[DFT (PBEsol)] Ca2HgF6 (Immm): lowest zone-center optical phonon frequency (negative if imaginary) = 94.16 cm⁻¹, average electronic part of the relative permittivity = 2.728, isotropically averaged refractive index n(λ → ∞) = 1.652
[DFT (PBEsol)] Li5PS (P4/mmm): lowest zone-center optical phonon frequency (negative if imaginary) = 166.3 cm⁻¹, average electronic part of the relative permittivity = 5.836, mean κ_lat (T = 300 K) = 3.815 W/mK, κL (⊥ c, 300 K) = 3.736 W/mK, κph ∥ c at room temperature = 3.975 W/mK, isotopically pure lattice thermal conductivity κ_pure at room temperature, averaged over x, y and z = 3.860 W/mK
[HSE06+D3] SiSSe (Ima2), at 6 GPa: lowest zone-center optical phonon frequency (negative if imaginary) = 107.9 cm⁻¹
[DFT (r2SCAN)] In2SnBi2 (C2/m), +0.5% biaxial strain in the (100) plane: lowest zone-center optical phonon frequency (negative if imaginary) = 12.86 cm⁻¹
[DFT (r2SCAN)] Ni3In (Pm-3m), +1% uniaxial strain along [110]: lowest zone-center optical phonon frequency (negative if imaginary) = 133.6 cm⁻¹
[DFT (PBEsol)] Zr8Ni3Ge (P422): lowest zone-center optical phonon frequency (negative if imaginary) = 76.66 cm⁻¹
[HSE06+D3(BJ)] Na2PtI6 (R-3): lowest zone-center optical phonon frequency (negative if imaginary) = 38.12 cm⁻¹
[DFT (r2SCAN)] Hf2NbBi (P4/mmm): lowest zone-center optical phonon frequency (negative if imaginary) = 95.89 cm⁻¹
[PET-OMat-S (machine-learned potential)] AuIn3As2Te2 (P-4m2), at 4 GPa: lowest zone-center optical phonon frequency (negative if imaginary) = 12.18 cm⁻¹
[PET-OMat-S (machine-learned potential)] Al4N3P (Cm), +0.75% shear strain between [010] and [100]: lowest zone-center optical phonon frequency (negative if imaginary) = 150.3 cm⁻¹
[DFT (r2SCAN)] Cs3AuBr2 (I4/mmm): lowest zone-center optical phonon frequency (negative if imaginary) = 16.74 cm⁻¹
[DFT (PBEsol)] MgAs2 (I4122), at 3 GPa: lowest zone-center optical phonon frequency (negative if imaginary) = 70.08 cm⁻¹
[DFT (r2SCAN)] 8H-SiC (P63mc), +3% uniaxial strain along [1-100], other dimensions held: lowest zone-center optical phonon frequency (negative if imaginary) = 113.3 cm⁻¹, average electronic part of the relative permittivity = 6.682, isotropically averaged refractive index n(λ → ∞) = 2.585 [measured: unstrained SiC (moissanite, P63mc): refractive index 2.69 (single crystal); unstrained SiC (phase not stated): electronic permittivity 6.7 (table mostly at 300 K)]
[DFT (PBEsol)] Rb2H2S (I4/mmm): lowest zone-center optical phonon frequency (negative if imaginary) = -129.9 cm⁻¹, average electronic part of the relative permittivity = 3.497, isotropically averaged refractive index n(λ → ∞) = 1.870, ne − no = 0.126
[PET-OMat-S+D3(BJ) (machine-learned potential)] CBrN (Pmmn), at 4 GPa: lowest zone-center optical phonon frequency (negative if imaginary) = 76.54 cm⁻¹
[SevenNet-0 (machine-learned potential)] AgIn2AsS2 (I-4m2), at 2 GPa: lowest zone-center optical phonon frequency (negative if imaginary) = 33.49 cm⁻¹